ordered Mg0.5Zn0.5Se [Pmn21, No. 31] by PET-OMat-S+D3(BJ) (machine-learned potential) (remark: without LO-TO splitting) -> highest zone-center phonon 320 cm-1
Ag1 Cl3 Na2 [Immm, No. 71] by PBEsol+D3(BJ) (remark: without LO-TO splitting) -> highest zone-center phonon 227 cm-1
ordered In0.25Ga0.75As0.5Sb0.5 [R3m, No. 160], +3% biaxial strain in the (11-20) plane, other dimensions held by r2SCAN (remark: without LO-TO splitting) -> highest zone-center phonon 234 cm-1
Ag1 Pd1 Sn1 Zr1 [F-43m, No. 216] by PET-MAD-S 1.6 (machine-learned potential) (remark: without LO-TO splitting) -> highest zone-center phonon 152 cm-1